First-principles data

crystal & system & method & computed least direct gap [eV] \\
\hline
stannite-type SnCoCu$_{2}$S$_{4}$ & on the r2SCAN structure & G₀W₀@r2SCAN+U & 1.07 \\